Calculated properties

| crystal | case | functional | remark | result |
|---|---|---|---|---|
| Fe-segregated Cu(111)/Ru(0001) coincidence interface | substituting on the most compressed Cu site, one solute atom per 0.72 nm², matched at 13:12 surface cells, rotated by 16.1°, Ru strained by -2.7% and -2.7% | r2SCAN meta-GGA | not checked against measurements; an idealized interface, with no sites tried inside the Ru | solute segregation energy, referenced to a substitutional site in bulk Cu (negative values favour segregation) -0.05 eV |
| Cr solute at the Σ5(310)[001] STGB in fcc Cu | one solute atom per 0.81 nm² | DFT (PBEsol) | the same calculation in r2SCAN missed its lab check | E_seg at the most favorable segregation site, relative to a substitutional site in bulk Cu (negative if bound) -0.49 eV |
| W at the Cu/TaN coincidence phase boundary, (111) plane of Cu against the Ta-terminated (0001) plane of WC-type TaN | one solute atom per 0.66 nm², matched at 4:3 surface cells, rotated by 30°, TaN strained by -0.6% and -0.6% | r2SCAN meta-GGA | not checked against measurements; an idealized interface, with no sites tried inside the TaN | E_seg at the most favorable segregation site, relative to a substitutional site in bulk Cu (negative if bound) -1.12 eV |
| Mg at the coincidence interface of Cu(001) with TiN(001) | substituting for Cu 3.0 Å from the interface plane, one solute atom per 0.83 nm², matched at 13:9 surface cells, rotated by 33.7°, TiN strained by 1.5% and 1.5% | r2SCAN meta-GGA | not checked against measurements; an idealized interface, with no sites tried inside the TiN | solute segregation energy, referenced to a substitutional site in bulk Cu (negative values favour segregation) -0.48 eV |